DFT results

- Ag2Ba3Mg in No. 123: DFT-r2SCAN ρλ along the worst axis 19.3 ×10⁻¹⁶ Ω m²
- SrLaNi8B2 in P6/mmm: DFT-r2SCAN ρλ along the worst axis 42.8 ×10⁻¹⁶ Ω m²
- Ca3Rh2Ga4 in C2/m: DFT-r2SCAN ρλ along the worst axis 59.3 ×10⁻¹⁶ Ω m²
- MgPt4Zn8 in I4/mmm: DFT-r2SCAN ρλ along the worst axis 17.9 ×10⁻¹⁶ Ω m²
- InRhY in No. 189: DFT-r2SCAN ρλ along the worst axis 25.8 ×10⁻¹⁶ Ω m²
- Sr2Ag3ZnGe4 in P-4m2: DFT-r2SCAN ρλ along the worst axis 33.4 ×10⁻¹⁶ Ω m²
- CoCuNi2 in No. 123: DFT-r2SCAN ρλ along the worst axis 7.90 ×10⁻¹⁶ Ω m², transport spin polarization 49 %
- Hf2AsPS2 in Imm2: DFT-r2SCAN ρλ along the worst axis 255 ×10⁻¹⁶ Ω m²